[PBE] Sn2CGe [P3m1], +2% strain applied along the [0001] axis: DOS within ~0.2 eV of E_F = 0.274 states/eV per atom, mean Fermi speed = 3.999 10⁵ m/s, strain energy = 3.823 meV atom⁻¹, uniaxial stress σ (positive in tension) = 2.490 GPa
[mBJ] rubidium nickel fluoride [Pm-3m]: largest single-site spin moment (m_max) = 1.824 μ_B
[LDA] SnHf3O8 [P-43m]: effective mass of electrons = 0.79 m0
[PBE] β-silicon nitride, +2% biaxial strain in (0001), no Poisson relaxation: computed bandgap energy = 4.23 eV [measured: unstrained Si3N4 (amorphous): band gap = 5.0 eV (stoichiometric)]